DFT results

| Formula | Symmetry | System | Method | Remark | Result |
|---|---|---|---|---|---|
| Rh8Co | I4/mmm | (001) surface, 3.7 Å film | DFT-PBEsol | not the ground state | theoretical band gap 0.0 eV |
| CSe2TaV | - | two-dimensional (2D) nanosheet | SCAN | - | electronic density of states near the Fermi level (within about 0.4 eV) 0.264 states/eV per atom |
| Ba3Ge2In2 | Immm, No. 71 | - | r²SCAN+SOC | doubtful: it includes the strain energy of another functional's geometry | heat of formation -0.7 eV/atom |
| S6Se4Sn5 | C2/m, No. 12 | - | rVV10 | - | m_h* (harmonic average over directions) 0.740 m_0 |
| MoTa3W | C2/m, No. 12 | (100) surface plane, 13.1 Å film | BEEF-vdW | - | vacuum work function 4.2 eV |
| double perovskite CoFeLa2O6 | R-3, No. 148 | (11-20) surface plane, 8.2 Å film | DFT-HSE06 | - | largest on-site spin moment 4.058 Bohr magnetons |
| Mg3Ru | I4/mmm, No. 139 | - | HISS | - | theoretical band gap 0.0 eV |
| CsNa2TaSe3S | Cm | - | DFT-HSE06 | - | theoretical band gap 3.0 eV |
| Zr2Ir6B | Fm-3m | - | DFT-PBEsol | - | heat of formation -0.8 eV/atom |
| In2RuY6 | P31m, No. 157 | substitutional Ge on the In site, 1 in 6 | BLYP | doubtful: it includes the strain energy of another functional's geometry | energy of substitution -1.0 eV |
| CGe4Si5 | I-4, No. 82 | - | PET-MAD-S 1.6 (machine-learned potential) | - | heat of formation 0.1 eV/atom |
| PbSn3Ti12 | Imm2, No. 44 | - | SOGGA11 | - | electronic density of states near the Fermi level (within about 0.4 eV) 1.192 states/eV per atom |
| Ba3O7Ru2 | I4/mmm, No. 139 | neutral Ba vacancy (9-fold site), 24-atom cell | DFT-r2SCAN | - | avg. 1NN radial relaxation around the defect (+ outward, − inward) 0.046 Å; largest displacement magnitude among host-lattice atoms 0.124 Å |
| CsMgTe2Tl | C2/m, No. 12 | (010) surface plane, 4.7 Å film | DFT-HSE06 | - | VBM depth below vacuum 4.3 eV |
| MgO2V | I41/amd, No. 141 | substitutional Ca on the Mg site, 1 in 8 | PBEsol+DMFT | - | largest local d moment surviving at long times in the paramagnet 2.896 Bohr magnetons; largest instantaneous d-shell moment m_inst 2.978 Bohr magnetons |
| Au4InSb2Sn | I4/mmm, No. 139 | substitutional Cd on the Au site (next to 2 In, 2 Sb and 2 Sn), 1 in 16 | r²SCAN-L | - | electronic density of states near the Fermi level (within about 0.4 eV) 0.462 states/eV per atom |